DFT results

* Mn6AlBSb (space group P-6), spins alternating (0001) planes: WC net spin moment 0.78 μB/atom
* P2Se5 (space group Fdd2), +1.2% biaxial strain in the (100) plane: PBE+rVV10L computed E_g (direct) 0.552 eV
* SrAl₂SnO₆ (space group R32): DFT (PBEsol) cell volume per atom 10.5 Å³ per atom
* HfPtS₄ (space group P2/m), biaxially strained by +1.6% in the (001) plane, cell otherwise fixed: optB88-vdW (remark: doubtful: the k-points may have missed a band edge, or a crossing of bands) effective mass of electrons 0.45 mₑ
* zirconium disulfide (space group Pca2₁): r2SCAN meta-GGA hole eff. mass (directional harmonic avg.) 0.439 mₑ
* yttrium phosphide (space group F4̄3m): r2SCAN meta-GGA computed band gap 1.91 eV; vs lab value: YP (Fm-3m): band gap 1.0 eV
* LaYCo₄Cu₄As₄ (space group Pm): r2SCAN meta-GGA density of states within about 0.4 eV of the Fermi energy 0.467 states/eV per atom, DOS spin polarization near E_F -49.17 %, maximum local spin moment 1.537 μ_B
* ScGaIn₂O₆ (space group R3), +5.4% shear deformation between [112̄0] and [0001]: DFT (PBE) (remark: doubtful) hole eff. mass (directional harmonic avg.) 2.034 mₑ
* Ta₃NbN₄ (space group Cm): DFT-LDA density of states within about 0.4 eV of the Fermi energy 0.176 states/eV per atom
* In2Ga2AlAs5 (space group R3m), +3% biaxial strain in the (0001) plane: DFT (PBEsol) cell volume per atom 26.0 Å³ per atom
* thortveitite-type indium germanate, [010] axis strained by +2%, remaining dimensions unchanged: DFT (PBEsol) effective mass of electrons 0.23 mₑ
* zinc-blende GaN (space group F-43m): GW (G0W0@PBE) computed band gap 2.77 eV; vs lab value: band gap 3.3 eV (zincblende, 0 K)